First-principles data

When LiZn(100) [Fd-3m] deposited on SiSe2(010) [Ibam] is calculated with r2SCAN+rVV10 (remark: this method failed a lab check: work of separation), the work of separation W_sep is 0.406 J m⁻².
When HfSi on SiGe(110) is calculated with r²SCAN, the specific interface energy γ_i is 1.41 J m⁻².
We ran r2SCAN+rVV10 on Ti5Al2C3(0001) [R-3m] deposited on TiN(100) [Fm-3m] and found that its work of separation W_sep is 2.92 J m⁻², its minimum distance across the interface d_min is 2.16 Å and its work function of Ti5Al2C3 minus that of TiN is 2.02 eV.
We ran r2SCAN+rVV10 on Pb2O3(10-1) [P21/c] deposited on SrBiO3(010) [P21/c] and found that its work of separation W_sep is 1.42 J m⁻², its minimum distance across the interface d_min is 2.18 Å and its interface dipole is 0.280 eV.
We ran r2SCAN+rVV10 on TiSi(001) [Pnma] deposited on InAs(110) [F-43m] and found that its minimum distance across the interface d_min is 2.38 Å and its interface dipole is -0.493 eV.
When SnTe(110) [Fm-3m] deposited on KAs(001) [P212121], lattice match 2 is calculated with r2SCAN+rVV10, the work of separation W_sep is 0.523 J m⁻², the minimum distance across the interface d_min is 2.92 Å and the interface dipole is 2.34 eV.
When P-3m1 MgBe2N2(0001) on Fm-3m MgO(100), fit 2 is calculated with r2SCAN+rVV10, the work of separation W_sep is 0.510 J m⁻², the minimum distance across the interface d_min is 1.88 Å and the interface dipole is 0.845 eV.
We ran r2SCAN+rVV10 with HSE06 band edges on the TmOI(001) [P4/nmm]/MgGeP2(001) [I-42d] heterointerface (remark: 4f levels left out) and found that its hole barrier from TmOI into MgGeP2 is -1.28 eV and its electron barrier from MgGeP2 into TmOI is 0.647 eV.
When Na2O(111) [Fm-3m] deposited on MgSe(100) [Fm-3m] is calculated with r2SCAN+rVV10, the work of separation W_sep is 0.264 J m⁻², the minimum distance across the interface d_min is 3.02 Å and the interface dipole is -0.349 eV.
We ran r2SCAN+rVV10 on TmTl(100) [Pm-3m] deposited on SiS2(010) [Ibam] (remark: this method failed a lab check: work of separation) and found that its work of separation W_sep is 2.44 J m⁻².
We ran r2SCAN+rVV10 on TiSi2(010) [Cmcm] deposited on BeS(110) [F-43m] and found that its minimum distance across the interface d_min is 2.39 Å and its interface dipole is -0.560 eV.
We ran r2SCAN+rVV10 on Cmcm InPO4(112) on Fdd2 Sr3P4(100) and found that its minimum distance across the interface d_min is 2.37 Å.
When ZrTe3(10-1) [P21/m] deposited on NaMgF3(010) [Pnma] is calculated with r2SCAN+rVV10 (remark: this method failed a lab check: work of separation), the work of separation W_sep is 0.299 J m⁻².
When the AlN/AlGaN (Al content 87.5%) heterojunction, (0001) orientation, at the in-plane lattice constant of AlN is calculated with HSE06 + spin-orbit coupling, the electron barrier from AlN into Al0.875Ga0.125N is -0.258 eV, the computed energy gap of AlN is 5.64 eV and the computed energy gap of Al0.875Ga0.125N is 5.33 eV.
When Pnma BaI2(001) on P6322 BaAl2O4(0001) is calculated with r2SCAN+rVV10 with HSE06 band edges, the hole barrier from BaI2 into BaAl2O4 is 1.75 eV and the electron barrier from BaAl2O4 into BaI2 is 0.0142 eV.
We ran r2SCAN+rVV10 on a bilayer with BN on top of GeI2 and found that its adhesion energy is 12.9 meV Å⁻², its interlayer distance is 3.61 Å and its interface dipole is -0.0914 eV.
We ran r²SCAN on δ′-Ti2N and found that its smallest commensurate supercell area on AlN(0001) with strain ≤ 2% is 201 Å² and its misfit strain for the best simple lattice match to AlN(0001) is 6.4 %.
We ran r2SCAN+rVV10 on Ru(0001) [P63/mmc] deposited on InSe(0001) [R3m] and found that its minimum distance across the interface d_min is 2.49 Å and its interface dipole is 0.604 eV.
When the RbLaO2(0001) [R-3m]/BaAgSb(10-12) [P63/mmc] heterointerface is calculated with r2SCAN+rVV10 with HSE06 band edges, the hole barrier from RbLaO2 into BaAgSb is -0.622 eV and the electron barrier from BaAgSb into RbLaO2 is 3.77 eV.
We ran r²SCAN on Y solute in Cu and found that its change in stacking fault energy per unit solute concentration is -4.25 mJ/m² per at.%, its γ_SF of the pure metal is 51.1 mJ/m² and its change in crystal volume due to one solute atom is 16.6 Å3.
When Cu(100) [Fm-3m] deposited on MgIn2S4(100) [Fd-3m] is calculated with r2SCAN+rVV10, the minimum distance across the interface d_min is 2.24 Å and the interface dipole is -0.622 eV.
When Sn(110) [I41/amd] deposited on BaF2(111) [Fm-3m], lattice match 3 is calculated with r2SCAN+rVV10 (remark: this method failed a lab check: work of separation), the work of separation W_sep is 0.265 J m⁻².
We ran r2SCAN+rVV10 on Cmcm ZrSi2(001) on C2/m CuAl(11-2), fit 4 and found that its work of separation W_sep is 2.29 J m⁻², its minimum distance across the interface d_min is 2.26 Å and its work function of ZrSi2 minus that of CuAl is 0.111 eV.
When P4/mmm FePd(101) on P42/mnm TiO2(101) is calculated with r2SCAN+rVV10 (remark: this method failed a lab check: work of separation), the work of separation W_sep is 1.66 J m⁻².
We ran r2SCAN+rVV10 on MgB2(0001) [P6/mmm] deposited on Yb(100) [Fm-3m], lattice match 2 and found that its work of separation W_sep is 3.50 J m⁻² and its minimum distance across the interface d_min is 2.50 Å.
We ran r2SCAN+rVV10 on Ho(0001) [P63/mmc] deposited on TbPO4(100) [I41/amd] and found that its minimum distance across the interface d_min is 2.63 Å and its interface dipole is 0.509 eV.
We ran r2SCAN+rVV10 on Ni2In3(01-11) [P-3m1] deposited on Ca4Bi2O(001) [I4/mmm] (remark: this method failed a lab check: work of separation) and found that its work of separation W_sep is 0.939 J m⁻².
When MgO(100) [Fm-3m] deposited on Hf2N2S(0001) [P-3m1] is calculated with r2SCAN+rVV10, the work of separation W_sep is 1.20 J m⁻², the minimum distance across the interface d_min is 2.17 Å and the interface dipole is -1.85 eV.
We ran r2SCAN+rVV10 on a Bi(0001) coating on SrHfO3(001) and found that its interfacial distance is 2.42 Å.
We ran r2SCAN+rVV10 with HSE06 band edges on the SrNb2O6(011) [P21/c]/BaZnOS(001) [Cmcm] heterointerface, lattice match 2 and found that its hole barrier from SrNb2O6 into BaZnOS is -2.11 eV and its electron barrier from BaZnOS into SrNb2O6 is -0.976 eV.
When the InGaP (In content 50%)/In0.5Al0.25Ga0.25As0.125P0.875 heterojunction, (001) orientation, at the in-plane lattice constant of GaAs is calculated with HSE06 + spin-orbit coupling, the electron barrier from In0.5Ga0.5P into In0.5Al0.25Ga0.25As0.125P0.875 is 0.103 eV, the hole barrier from In0.5Ga0.5P into In0.5Al0.25Ga0.25As0.125P0.875 is 0.0232 eV, the computed energy gap of In0.5Ga0.5P is 1.94 eV and the computed energy gap of In0.5Al0.25Ga0.25As0.125P0.875 is 2.07 eV.
We ran r2SCAN+rVV10 on Na(110) [Im-3m] deposited on LaMg(110) [Pm-3m], lattice match 3 and found that its work of separation W_sep is 0.840 J m⁻², its minimum distance across the interface d_min is 3.24 Å and its work function of Na minus that of LaMg is -0.451 eV.